First-principles data

- bilayer LaGeI: r2SCAN+rVV10 (remark: this method failed a lab check: normal stiffness) normal stiffness 31.7 GPa/nm
- monolayer MoTe$_{2}$ on a Sb(0001) electrode: r2SCAN+rVV10 with HSE06 band edges (remark: this method failed a lab check: a barrier's change between two contacts, against spectra) electron barrier 0.341 eV, hole barrier 1.03 eV
- film of Pna2$_{1}$ BeSiN$_{2}$(010) on P6$_{3}$mc AlN(10-10): r2SCAN+rVV10 work of separation 2.61 J/m², shortest distance across 1.81 Å, interface dipole 0.873 eV
- SrTa on amorphous ZrO2: DFT (r2SCAN) (remark: a learned potential made the glass; this method failed a lab check: effective work function on HfO₂) effective work function 3.61 eV
- (112) CuZrGeAs surface (P4/nmm): DFT (r2SCAN) surface energy 1.25 J/m2
- I-42d MgSiAs$_{2}$(110)/R-3m RbLuSe$_{2}$(10-11) heterojunction: r2SCAN+rVV10 with HSE06 band edges valence offset (film less substrate) 0.474 eV, conduction offset (film less substrate) -0.424 eV
- P-4m2 AlInP$_{2}$(001) [zincblende (100)]/Fm-3m LiF(100) heterojunction: r2SCAN+rVV10 with HSE06 band edges valence offset (film less substrate) 5.23 eV, conduction offset (film less substrate) -4.43 eV
- GaLa$_{3}$O$_{6}$ (Cmc2$_{1}$): DD-r2SCANH with spin-orbit coupling theoretical band gap 6.49 eV